GaAl₂Sc₂N₅ [#166] by r2SCAN+rVV10 → E_form -1.5 eV/atom
Sc₂O₃ (scandium oxide) [#12], under +3.6% shear between [001] and [010] by r2SCAN → orientationally averaged effective hole mass (harmonic average) 2.489 m_0, strain energy per atom 3.428 meV per atom, shear component of the stress tensor 2.498 GPa
CaMgAl4 [F-43m] by MACE-MPA-0 (machine-learned potential) (remark: without LO-TO splitting) → highest-frequency Γ mode without LO–TO splitting 280 cm⁻¹
RbLiWO4 [P63] by HSE06 → computed direct gap E_g,dir 6.276 eV
GaAlCs₂C₄O₁₂ [#2], uniaxial strain ∥ [100]: +2%, transverse dimensions constant by r2SCAN → mean NN distance 1.528 Å, shortest Cs nearest-neighbour distance 3.024 Å, largest Cs–ligand distance in the first coordination shell 3.118 Å
C₇H₈N₄Te [#4] by r2SCAN+D3(BJ) (remark: doubtful: the cell isn't fully relaxed) → atomic volume 11 Å3/atom
Al3PtCu4 [P2/m] by optPBE-vdW (remark: doubtful: it includes the strain energy of another functional's geometry) → E_form -0.3 eV/atom
AuAgNi2In [R3m] by OFR2 → near-Fermi-level density of states (DOS, window half-width ≈ 0.2 eV) 0.889 states/eV per atom
Sn₂VS₄Se₂ [#164] by HSE06+D3(BJ) → maximum local spin moment 1.213 μ_B
Pd5Ag4 [C2/m] by EAM (force field) → atomic volume 16 Å3/atom
Mo₂NbZrSi₂ [#31] by HSE06 → computed band gap E_g 0.0 eV
CoPtFe6 [P-6m2] by HSEsol (remark: not the ground state) → magnetization M 2.6 μB per atom
In₅AlP₄Bi₂ [#156] by r2SCAN+SOC → atomic volume 29 Å3/atom
C6F6 [P21/c] by rVV10 (remark: doubtful: two programs disagree under rVV10) → computed direct gap E_g,dir 3.003 eV
LiNbO3-type magnesium titanate by r2SCAN+rVV10 (remark: doubtful: it includes the strain energy of another functional's geometry) → E_form -3.3 eV/atom; vs measured: MgTiO3 (R-3): formation enthalpy -1571.8 kJ/mol, or -3.2581 eV/atom (298 K)
Ti₃S₂SeTe₃ [#146] by HSE06+D3(BJ) → computed band gap E_g 0.0 eV
Ni3Au2AgBi2 [Amm2] by r2SCAN → a 4.123 Å, b lattice parameter 6.605 Å, lattice parameter c 10.56 Å, density 12.66 g/cc, mean NN distance 2.686 Å
AgYSrSe₃ [#63] by r2SCAN → atomic volume 26 Å3/atom
Ti2RhAl5 [C2/m] by PBEsol → bulk modulus B_0 127 GPa
C₂₀H₁₄S₂ [#14], at a pressure of 1 GPa by r2SCAN+D3(BJ) → electron effective mass m* 1.77 m_0
TiHfCa₂O₆ [#127] by r2SCAN (remark: doubtful) → electron effective mass m* 0.79 m_0
GdOH [#166], (0001) plane strained biaxially by +3% by HSE06 → computed band gap E_g 3.8 eV
Fe₂Al₂BaO₇ [#176], at a pressure of 4.5 GPa by MACE-MPA-0 (machine-learned potential) → Voigt–Reuss–Hill shear modulus 58.83 GPa, E_VRH 153.2 GPa, elastic constant C11 201.3 GPa, elastic constant C12 103.3 GPa, elastic constant C13 76.57 GPa, elastic constant C33 242.3 GPa
Al₅GaSbAs₅ [#25] by HSE06 → largest Al–ligand distance in the first coordination shell 2.608 Å
Pt₂B [#58], at a pressure of 4 GPa by WC → near-Fermi-level density of states (DOS, window half-width ≈ 0.2 eV) 0.251 states/eV per atom
TiSrP₂O₈ [#15] by mBEEF (remark: doubtful: it includes the strain energy of another functional's geometry) → E_form -3.1 eV/atom
InSc₂LuN₄ [#10] by MACE-MPA-0 (machine-learned potential) → bulk modulus B_0 184 GPa
MnFe2SiGe [Pmma] by r2SCAN → atomic volume 13 Å3/atom
RhFeTiGe [#216] by MACE-MPA-0 (machine-learned potential) → E_form -0.6 eV/atom
InS (indium monosulfide) [#225], at a pressure of 1.5 GPa by r2SCAN → a 5.597 Å, density 5.564 g/cc, mean NN distance 2.798 Å; vs measured: InS (Pnnm) at ambient pressure: density 5.18 g/cm³
InScLu₂N [#123] by r2SCAN → atomic volume 20 Å3/atom
Pd₃Te₈ [#148], +2.4% [0001] uniaxial strain by optB88-vdW → near-Fermi-level density of states (DOS, window half-width ≈ 0.4 eV) 0.541 states/eV per atom